First-principles data

Formula  Symmetry  Case  Method  Remark  Defect formation energy [eV]
K2Sb2SeTe3  P1  neutral Se-on-Te antisite (site 2 of 3), 32-atom cell, from the pure elements  MS1  doubtful: it includes the strain energy of another functional's geometry  -0.4
trigonal Br2I4Sn3  P-3m1  neutral point defect Li_i, 36-atom supercell, elemental reference states  r²SCAN  doubtful: it includes the strain energy of another functional's geometry  -0.4
monoclinic Ga2In5PSb6  Cm  neutral point defect Ga_In (site 1 of 5), 42-atom supercell, elemental reference states  PBEsol+D3(BJ)  doubtful: it includes the strain energy of another functional's geometry  0.0
trigonal AlMo3N6W2  P3m1  neutral point defect V_W (site 2 of 2), 48-atom supercell, elemental reference states  GGA-PBEsol  -  1.9
In3GaAl4As8  Pm  neutral In-on-Al antisite (site 2 of 4), 32-atom cell, from the pure elements  PET-OMat-S (machine-learned potential)  -  0.5
tetragonal AlLa14Y  P4/mmm  neutral point defect Al_La (site 1 of 5), 32-atom supercell, elemental reference states  r2SCAN+rVV10  doubtful: it includes the strain energy of another functional's geometry  -0.5
tetragonal ordered Pt2Ge0.5Si0.5  P4/mmm  neutral point defect V_Si, 24-atom supercell, elemental reference states  BEEF-vdW  -  2.8
cubic CuNi3O  Pm-3m  neutral point defect Ni_Cu, 40-atom supercell, elemental reference states  GGA-PBEsol  -  0.6
trigonal Cd3HgTe6Zn2  P3m1  neutral point defect Hg_Te (site 4 of 6), 36-atom supercell, elemental reference states  LDA  doubtful: it includes the strain energy of another functional's geometry  2.6
CdZn4Se2Te3  Cm  neutral Zn vacancy (site 3 of 4), 30-atom cell, from the pure elements  r²SCAN  doubtful  2.8
tetragonal Cd2OTe  I-42d  neutral point defect V_Cd, 32-atom supercell, elemental reference states  MACE-MPA-0 (machine-learned potential)  -  1.7
trigonal Ge4SiSn7  P3m1  neutral point defect V_Ge (site 3 of 4), 36-atom supercell, elemental reference states  r²SCAN  -  2.0
rhombohedral NiTa2V3  R-3m  neutral point defect v_V, 24-atom supercell, elemental reference states  r²SCAN  -  2.5
tetragonal AuGa7La2  P-4m2  neutral point defect C_i, 30-atom supercell, elemental reference states  GGA-PBEsol  -  2.5
monoclinic Ba5Ca5Sr2  C2/m  neutral point defect Ca_Ba (next to 2 Ba, 8 Ca and 4 Sr), 36-atom supercell, elemental reference states  r2SCAN+SOC  doubtful: it includes the strain energy of another functional's geometry  0.1
tetragonal La3O2Sn  I4/mmm  neutral point defect C_i, 30-atom supercell, elemental reference states  GGA-PBEsol  -  1.6